Formula & Symmetry & Method & Formation energy per atom [eV/atom] \\
\hline
Zn2AlO2N & Cmc21 & DFT (r2SCAN) & -1.7 \\
Ti3Zn2Ga & P4/mmm & r²SCAN+rVV10 & -0.4 \\
Ba2NbVO6 & I4/mmm & DFT (r2SCAN) & -3.1 \\
half-Heusler YPdBi & F-43m & DFT (r2SCAN) & -1.1 \\